Computed values

Q: What does PBEsol give for BeCu2SiS4 (space group I-42m, no. 121) (+1% biaxial strain parallel to (100))?
A: The lowest optical phonon at the zone centre (negative if imaginary) is 106.5 cm⁻¹, the mean electronic relative permittivity is 7.505 and the long-wavelength refractive index (mean over directions) is 2.740.

Q: What does HSE06 give for Ba2ScRuO6 (space group Fm-3m, no. 225) (remark: not the ground state)?
A: The calculated band gap is 1.9 eV.

Q: What does LDA+U give for EuMoCoP2 (space group I-4m2, no. 119)?
A: The magnetic moment is 1.4 μB/atom.

When SbOCl (monoclinic, P21/c) is measured, the formation enthalpy is -374 kJ/mol.
Q: What does r2SCAN+D3(BJ) give for SbOCl (space group P4/nmm, no. 129)?
A: The formation energy is -1.3 eV/atom.

Q: What does mBEEF give for Au3BiS4 (space group I-42m)?
A: The density of states within about 0.2 eV of the Fermi level is 0.636 states/eV per atom.

Task: estimate the HISS+SOC result for IrGe2 (space group Fm-3m) (on the lattice of IrSn2).
Answer: density of states within about 0.2 eV of the Fermi level 0.406 states/eV per atom and mean Fermi velocity 7.080 10⁵ m/s

Task: estimate the PBEsol result for PtAl4Ga (space group P4/mmm).
Answer: bulk modulus 102 GPa

Task: estimate the r2SCAN result for Ta2WTi3 (space group Amm2, no. 38) (lattice fixed to that of Ta2WMo3).
Answer: electron-phonon coupling constant λ 1.228 and electrons' mean free path at 300 K 1.696 nm

Q: What does HISS give for OsGa (space group Pm-3m, no. 221)?
A: The volume is 14 Å³/atom.

In the lab, unstrained Zn3In2O6 (lamellar, wurtzite-type ZnO slabs interspersed with InO3 lamella, R-3m) shows a band gap of 2.6 eV.
Task: estimate the HSE06 result for Zn3In2O6 (space group R3m, no. 160) (+1.5% biaxial strain parallel to (0001)).
Answer: calculated smallest direct gap 2.256 eV, energy relative to the unstrained cell 5.261 meV/atom and mean in-plane stress, positive in tension 4.268 GPa

Q: What does HSE06 give for ScTiN (space group P-6m2, no. 187)?
A: The elastic constant C33 is 285.5 GPa, the elastic constant C44 is 62.47 GPa, the Poisson's ratio (Hill average) is 0.220, the longitudinal speed of sound in a polycrystal is 7.899 km/s, the transverse speed of sound in a polycrystal is 4.731 km/s and the elastic Debye temperature is 650.4 K.

Q: What does PBEsol give for Sr2HfS4 (space group I4/mmm, no. 139) (lattice fixed to that of Ba2HfS4)?
A: The calculated band gap is 0.7 eV.